DFT results

According to DFT-r2SCAN, the Mn-Pd compound MnPd₇ in Fm3̄m has a volume dependence of the magnetic moment, ∂ln m/∂ln V of 0.35 and a modulus of hydrostatic compression of 174 GPa.